Tutton salt Tl2Mg(SO4)2·6H2O: calculated and measured properties

Density
- calculated, r2SCAN: 3.6 g/cm³
- expt.: 3.573 g/cm³ (293 K)